Simulation summary

Na<sub>2</sub>Ni<sub>7</sub>O<sub>14</sub> (P-1) was studied in r2SCAN+U, where its main component V<sub>zz</sub> of the EFG tensor at Na equals -0.91 ×10²¹ V/m², its EFG asymmetry (Na) equals 0.20, its absolute value of eQV_zz/h at the sodium nucleus equals 2.30 MHz and its highest NQR transition frequency for Na equals 1.16 MHz.

Ag<sub>2</sub>MnSnS<sub>4</sub> (Pmn2<sub>1</sub>) was studied in r²SCAN, where its main component V<sub>zz</sub> of the EFG tensor at Ag equals -3.66 ×10²¹ V/m², its EFG asymmetry (Ag) equals 0.72, its main component V<sub>zz</sub> of the EFG tensor at Mn equals 1.22 ×10²¹ V/m², its EFG asymmetry (Mn) equals 0.01, its absolute value of eQV_zz/h at the manganese nucleus equals 9.74 MHz and its highest NQR transition frequency for Mn equals 2.92 MHz.

Within r²SCAN, Mn<sub>5</sub>Rh<sub>6</sub>Al (Immm) is found to have a main component V<sub>zz</sub> of the EFG tensor at Al of -0.11 ×10²¹ V/m², an EFG asymmetry (Al) of 0.32, an absolute value of eQV_zz/h at the aluminum nucleus of 0.381 MHz and a highest NQR transition frequency for Al of 0.112 MHz.

Ba<sub>3</sub>Ga<sub>2</sub>Ge<sub>4</sub>O<sub>14</sub> (P321) was studied in r²SCAN, where its main component V<sub>zz</sub> of the EFG tensor at Ba equals 16.0 ×10²¹ V/m², its EFG asymmetry (Ba) equals 0.96, its absolute value of eQV_zz/h at the barium nucleus equals 91.2 MHz, its highest NQR transition frequency for Ba equals 52.1 MHz, its main component V<sub>zz</sub> of the EFG tensor at Ga equals -7.17 ×10²¹ V/m² and its EFG asymmetry (Ga) equals 0.00.